DFT results

elemental silicon, H interstitial adjacent to substitutional Ag, charge 0, spin 1, about C3v symmetry, nucleus: Ag with 1 H at 1.96 Å and 3 Si at 2.43 to 2.44 Å, part of the defect, 2.43 Å from the atom with the most spin by HSE06 (remark: transition-metal guests' couplings missed their lab check; not fully relaxed; the orbital term is left out, and may be large) -> (A∥ − A_iso)/2 for ¹⁰⁷Ag 10.5 MHz